First-principles data

Task: estimate the hybrid DFT (HSE06) result for a (100) film of Mg2TaN3 (about 10 Å thick ({11-20} on the underlying hexagonal axes)).
Answer: calculated band gap 3.75 eV

Q: What does DFT-PBEsol give for the (010) surface plane of Sc6 Si1 Te5 in C2/m (12.2 Å film)?
A: The surface energy is 0.70 J/m2.

Task: estimate the hybrid DFT (HSE06) result for a neutral platinum vacancy (V_Pt) (site 1 of 3) in Ga3 Pt4 Sn1 Sr2 in P-4m2 (30-atom cell).
Answer: density of states within about 0.4 eV of the Fermi level 0.358 states/eV per atom

Q: What does HISS give for the (001) surface plane of Mg5 Pt2 in C2/c (3.7 Å film)?
A: The calculated band gap is 0.00 eV.

Task: estimate the DFT (r2SCAN) result for a (100) film of YNi2Zn4 (about 10 Å thick (on the ordered crystal's own axes), with Ag for the outermost Zn).
Answer: work function 4.16 eV

Q: What does hybrid DFT (HSE06) give for La substituting for Sr (site 3 of 3) in Sr5Au4Ge in P4/mmm (1 in 20) (remark: doubtful)?
A: The substitution energy is -0.46 eV.

Task: estimate the PET-OMat-S (machine-learned potential) result for Ge1 La1 Pd1 Si1 in Amm2.
Answer: volume 20.6 Å³/atom

Task: estimate the r²SCAN+rVV10 result for Fr2 Ni3 Te4 in Fmmm.
Answer: hole mass (harmonic mean over directions) 0.811 m_e

Q: What does DFT-PBEsol give for Ba2 Mn1 O5 S1 Sr1 in I4mm?
A: The formation energy is -2.04 eV/atom.

Task: estimate the hybrid DFT (HSE06) result for tin substituting for antimony (Sn_Sb) (site 2 of 2) in Ga1 In3 P2 Sb2 in P1 (1 in 8) (remark: doubtful: it includes the strain energy of another functional's geometry).
Answer: substitution energy 0.97 eV

Q: What does DFT (r2SCAN) give for NbPt9Zn2 in P4/mmm?
A: The density of states within about 0.4 eV of the Fermi level is 0.585 states/eV per atom.

Q: What does DFT (r2SCAN) give for Cu23 Mg9 Zn1 Zr3 in P31m?
A: The lattice constant a is 8.582 Å and the lattice constant c is 8.033 Å.

Task: estimate the vdW-DF-C09 result for Cr1 S7 Sb3 Se1 in R3m.
Answer: density of states within about 0.4 eV of the Fermi level 0.304 states/eV per atom, spin polarisation near the Fermi level -7.46 % and largest spin moment on one atom 2.208 μB

Task: estimate the hybrid DFT (HSE06) result for Cd1 Hg2 Se5 Zn2 in R3m.
Answer: formation energy -0.60 eV/atom

Q: What does hybrid DFT (HSE06) give for the (010) surface of In2Al3P4Sb in Cm (8.2 Å film)?
A: The calculated smallest direct gap is 2.034 eV.

Task: estimate the DFT (r2SCAN) result for Mg2Pb2SnS5 in R3m.
Answer: lattice constant a 3.966 Å and lattice constant c 49.85 Å

Q: What does DFT (r2SCAN) give for neutral lead on the bromine site (Pb_Br) (site 2 of 3) in Br6 Pb2 Sn1 in R-3m (36-atom cell)?
A: The net spin moment of the cell is 3 μB and the largest spin moment on one atom is 1.041 μB.

Task: estimate the AM05 result for the (11-20) surface plane of Li1 P1 Sr1 in P63/mmc (6.5 Å film) (remark: doubtful: it includes the strain energy of another functional's geometry).
Answer: surface energy 1.01 J/m2

Q: What does r²SCAN+rVV10 give for the (111) surface plane of Cr1 H6 Sc2 in Fm-3m (3.7 Å film)?
A: The ionization energy is 3.20 eV.

Task: estimate the DFT (r2SCAN) result for tungsten substituting for molybdenum (W_Mo) in Mo2 S8 V1 Zr1 in Imm2 (1 in 4) (remark: doubtful: it includes the strain energy of another functional's geometry).
Answer: substitution energy 0.19 eV

Task: estimate the DFT (r2SCAN) result for Ta substituting for Ca in CaYS2 in R-3m (1 in 7).
Answer: density of states within about 0.4 eV of the Fermi level 0.307 states/eV per atom

Task: estimate the DFT (r2SCAN) result for palladium substituting for gold (Pd_Au) (site 3 of 3) in Au3 Ni1 in I4/mmm (8.33% Pd) (remark: doubtful: the cells may be in different spin or electronic states, so their differences needn't come from the stated change).
Answer: density of states within about 0.4 eV of the Fermi level 0.668 states/eV per atom

Q: What does r²SCAN+rVV10 give for calcium substituting for silver (Ca_Ag) in Ag1 Bi2 F1 O3 in P21/m (1 in 4)?
A: The substitution energy is -3.85 eV.

Task: estimate the hybrid DFT (HSE06) result for a (0001) film of RuIr2Co2 (about 10 Å thick (on the ordered crystal's own axes)) (remark: doubtful).
Answer: work function 5.58 eV